{"compound": "Sr2Sn2Bi", "system": "(110) film, about 9 Å thick (on the ordered crystal's own axes)", "method": "TM", "density of states within about 0.2 eV of the Fermi level [states/eV per atom]": 0.623}